{"compound": "Bi₃Se₄Br", "space_group": "C2/m, No. 12", "method": "perturbation theory (r²SCAN)", "ε∞ used in AMSET": 11.4}
{"compound": "Cd₃Te₂Se", "space_group": "Cc, No. 9", "method": "perturbation theory (r²SCAN)", "ε∞ used in AMSET": 7.2}